First-principles data

With r2SCAN, we obtain for a neutral tellurium monovacancy (VTe) (site 3 of 3) in monoclinic Sc5AsTe5 (C2/m) (calculated in a cell of 33 atoms) a mean outward NN displacement Δr around the defect of 0.053 Å and a maximum change in position of a host atom of 0.107 Å. Calculations on a neutral cerium monovacancy (VCe) in trigonal CeAl2Ge2 (P-3m1) (calculated in a cell of 30 atoms) with PBEsol (remark: doubtful) yield a mean outward NN displacement Δr around the defect of -0.091 Å and a maximum change in position of a host atom of 0.097 Å. With r2SCAN, we obtain for a neutral tantalum monovacancy (VTa) in tetragonal TiTaSn4 (I4/mcm) (calculated in a cell of 24 atoms) a mean outward NN displacement Δr around the defect of -0.048 Å and a maximum change in position of a host atom of 0.128 Å. Calculations on a neutral magnesium monovacancy (VMg) (15-fold site) in hexagonal CaMg6Cu6 (P6/mmm) (calculated in a cell of 39 atoms) with r2SCAN yield a mean outward NN displacement Δr around the defect of -0.010 Å and a maximum change in position of a host atom of 0.185 Å.